Computed values

wolframite-type MgMoO₄ was studied in r2SCAN, where its anodic limit vs. Mg equals 3.32 V, its lower limit of the electrochemical stability window vs. Mg equals 1.65 V, its specific capacity for magnesium removal in the first oxidation step equals 291 mAh/g, its Mg capacity of the first reduction step equals 291 mAh/g and its width of the stable potential window against magnesium equals 1.66 V.